First-principles data

We ran r2SCAN meta-GGA on triclinic Cu₂InBTe₂Se₂ (P1, #1) (remark: without LO-TO splitting) and found that its highest optical phonon frequency at Γ is 509 cm^-1.
We ran DFT (PBEsol) on trigonal La₂S₃ (P3̄m1, #164) (remark: without LO-TO splitting) and found that its highest optical phonon frequency at Γ is 267 cm^-1.